First-principles data

Hf3V2Se9Te (P3m1) / r²SCAN+rVV10 / net magnetic moment μ: 0.15 μB per atom
SrLaVO4 (Cmmm) / HSE06 / net magnetic moment μ: 0.29 μB per atom